DFT results

Crystal & Symmetry & System & Theory & Remark & Result \\
\hline
decomposition of adsorbed CCCHCHCC to adsorbed CCHCHCC and adsorbed atomic carbon on the Mo(111) surface & - & - & rev-vdW-DF2 & - & d_TS(C–C) of the breaking bond 2.24 Å; transition-state imaginary-mode wavenumber with immobile slab atoms, sign dropped 103 1/cm; net adsorbate charge at the transition state from Bader analysis -3.24 e; zero-point energy correction to the forward activation energy -0.04 eV \\
gaseous CrO(OH)⁻ & - & quintet, anion of: hydroxooxochromium & r2SCAN-D4//ωB97X-D3(BJ) & - & ΔE_elec(triplet − quintet) 0.46 eV \\
the gas-phase dissociation MoF4⁺ → MoF3⁺ + F & - & - & ωB97M-V//ωB97X-D3(BJ) & not checked against measurements & E_diss at 0 K 4.47 eV \\
lanthanum and tantalum co-doped tetragonal-phase Hf0.5Zr0.5O2 (P42/nmc), at 3.12% and 3.12% of cation sites, respectively & - & zero external stress, random alloy modelled by one Hf15Zr15LaTaO64 SQS & PBEsol & the same calculation in r2SCAN+rVV10 missed its lab check & ΔE vs. Pca2_1 43.7 meV per formula unit \\
a 3-atom Ti cluster on bare InP(110) & - & lowest form found, including any reaction with the surface & r2SCAN+rVV10 & this method missed its lab check; may include a change of the surface itself; an atom lies within the surface; it reacts with the surface, and a lower structure may well be missing & energy per atom to break the cluster up completely into isolated adatoms on the surface 0.60 eV; energy per metal atom referenced to the bulk phase of the metal -0.04 eV; cohesive energy per atom of the adsorbed cluster, including its bonding to the surface, vs. free atoms (positive = bound) 4.92 eV \\
Ta4N3 & I4/mmm & Cu_N, ordered alloy, lowest of the nonequivalent sites, rich conditions capped by the pure elements or the onset of spontaneous vacancies, other compounds excluded & RPBE on r2SCAN geometries & not checked against measurements & defect formation energy of dissolved Cu, Ta-rich chemical potentials, bulk Cu reference 3.62 eV; defect formation energy of dissolved Cu, N-rich chemical potentials, bulk Cu reference 3.73 eV \\
slab model of the orthorhombic Pca21 ZrO2 (100) surface (free-standing, 5 cation layers) & - & polar axis [001], no adsorbates & r2SCAN+rVV10 & not checked against measurements; it may have no barrier to the lower form; only metastable & vertical distance from cation layer 1 to cation layer 2, counted from the surface and averaged over the upper and lower faces 2.670 Å; vertical distance from cation layer 2 to cation layer 3, counted from the surface and averaged over the upper and lower faces 2.664 Å \\
pair of neutral Cs and La atoms in vacuum & - & energetically most favorable electronic state identified & scalar-relativistic r2SCAN & - & E_HOMO at R = 0.8 Å -4.17 eV; E_HOMO at R = 0.9 Å -3.41 eV; E_HOMO at R = 1 Å -2.72 eV; E_HOMO at R = 1.1 Å -2.51 eV; E_HOMO at R = 1.2 Å -1.86 eV; E_HOMO at R = 1.3 Å -3.08 eV \\
the gas-phase dissociative electron attachment e⁻ + GeH2Br2 → GeH2Br⁻ + Br & - & - & r2SCAN-D4//ωB97X-D3(BJ) & not checked against measurements & 0 K thermochemical threshold energy 1.08 eV \\
underdense amorphous InGaZnO4 of density 5.53 g/cm³ & - & O atom (bonded to 4 In; 3.12 Å from the defect) at interstitial H (charge -1; as H on metal; nearest metals Zn at 1.7 Å, In at 1.9 Å, Zn at 3.0 Å, Ga at 3.3 Å and Ga at 3.5 Å) & HSE06 on r2SCAN geometries & such values missed their lab check; a learned potential made the glass; usually not the lowest form at this charge & ¹⁷O C_Q 3.26 MHz \\
Mo substituting for Co at the Σ11 (113)[1-10] symmetric tilt grain boundary in fluorite CoSi2 & - & one solute atom per 0.94 nm² & PBEsol & not checked against measurements; the fracture surfaces are metastable & solute-induced change in the work of separation per solute atom in the Rice-Wang model, solute staying where cleavage leaves it (negative = embrittling) 0.39 eV \\
wurtzite GaN with Y on 25% of the cation sites & - & stress-free, one quasi-random Ga36Y12N48 cell, lowest unconstrained path found for polarization reversal in 48 formula units & LDA & not checked against measurements & ferroelectric switching energy barrier 88.0 meV per formula unit \\
gas-phase reaction HfCpCl3 + cyclo[OSiH2OSiH2OSiH2] → Hf(OSiH2OSiH2OSiH2(cyclo[CHCHCHCHCH]))Cl3 & - & second reactant: a molecular model of a siloxane ring of three Si; surface modeled: silica & PBE0-D3(BJ)//ωB97X-D3(BJ) & not checked against measurements & ΔH‡(298 K) relative to separated reactants on the singlet surface 170.2 kJ mol⁻¹ \\
amorphous In-Ga-Zn oxide (In:Ga:Zn = 2:1:3) & - & O atom (bonded to 4 In; 3.81 Å from the defect) at interstitial H (charge +1; as a hydroxyl; nearest metals Zn at 2.3 Å, In at 2.3 Å, Zn at 2.4 Å, Ga at 2.7 Å and Zn at 3.0 Å) & r²SCAN & such values missed their lab check; a learned potential made the glass; the sign means little, as η is near 1 & ¹⁷O C_Q -1.37 MHz; EFG asymmetry parameter η 0.95 \\
gaseous GeFI2 & - & name: fluorodiiodogermyl radical & PBE0-D3(BJ)//ωB97X-D3(BJ) & not checked against measurements; probably a little low, as the bonds to iodine come out too short & vertical electron affinity EA_v 2.91 eV; anion vertical detachment energy 3.94 eV \\
the gas-phase reaction ZnMe2(NHMe2) → ZnMe2 + HNMe2 & - & - & a collision-limit estimate on r2SCAN-D4//PBE0-D3(BJ) & not checked against measurements & log10 of an upper bound on the high-pressure rate constant in s⁻¹ at 200 °C 12.6 \\
a-SiC:H (42 at.% H, Si40C44H60) & - & reaction Si-H + NH3 → Si-NH2 + H2 of one molecule with one Si-H bond, at one 1.48 Å bond picked as typical, with the attacked Si bonded to 1 H, 1 C and 2 Si, and the leaving H to 1 Si & r2SCAN on r2SCAN+rVV10 geometries & not checked against measurements; the glass is a bond-switching model & ΔE(free molecule + empty glass → pre-reaction complex) 0.07 eV \\
platinum & Fm-3m & unsupported (111) film with a thickness of 2.26 nm, made, 10 monolayers & PBEsol & - & N(E_F) 2.20 states/(eV atom) \\
bare Ta(110) & - & ordered monolayer of the thiol C12H26S (R-SH → RS* + ½ H2, R = dodecyl) & optB88-vdW on rev-vdW-DF2 geometries & this kind of calculation missed its lab check & most favourable monolayer density in terms of energy per molecule (of 3.72, 4.35 and 5.21) 3.72 molecules/nm² \\
initially bare bixbyite In2O3(111), after replacing 3.4 O per nm² by S & - & reaction O(surface) + H2S(g) → S(surface) + H2O(g), 1.78 nm² cell & RPA@PBEsol//r2SCAN+rVV10 & not checked against measurements & mean ΔE_rxn from zero up to this coverage -1.17 eV \\
one Mg atom on free-standing monolayer 1T-PtSe2 with two Se vacancies, one in each face and as close as they can be & - & where it lands, in a periodic sheet of 46 atoms & r2SCAN+rVV10 & - & highest occupied molecular orbital (HOMO) energy with respect to the vacuum on the atom's side of the sheet -5.25 eV; energy of the lowest unoccupied state referenced to the atom-side vacuum level -4.61 eV \\
W(NtBu)2(NMe2)2 adsorbed on Si(100)-(2×1), with one Cl on each dimer atom & - & non-dissociative adsorption, θ = 0.42 nm⁻² & r2SCAN+rVV10 & the gap nearly closes, so it's sensitive to the cell and method & net charge of the adsorbed species by Bader partitioning 0.02 e; E_vac(after adsorption) − E_vac(before adsorption) -0.09 eV \\
Ni(acac)2 adsorbed on Al/Ni-terminated NiAl(110) precovered with 1.8 acac per nm² & - & 1.64 nm² cell, acac: acetylacetonate & rev-vdW-DF2 & - & net charge of the adsorbed species by Bader analysis -1.01 e; work function change upon adsorption, ΔΦ -0.37 eV; largest harmonic frequency of the adsorbed species 3090 1/cm \\
180° polarization domain wall on (10-10) in wurtzite-structure ZnO & - & IDB*, zigzag orientation, biaxial strain ε = -4% in the plane normal to [0001] & PBEsol & not checked against measurements & DW energy 205.3 mJ/m²; barrier to domain-wall propagation by one step, whole wall moving together 390.7 mJ/m²; polarisation change across the domain wall 207.0 μC/cm2 \\